stillwellite-type LaSiBO5 (space group No. 144); HSE06, on the structure from r2SCANh, of the electrons alone, at long wavelengths; refractive index from the HSE06 hybrid functional: 1.772; HSE06-calculated refractive-index anisotropy Δn: 0.017